{"formula": "Ba4BiTaO8 (barium bismuth tantalum oxide)", "sg": "Cmmm, no. 65", "xc": "BEEF-vdW", "heat of formation [eV/atom]": -2.7}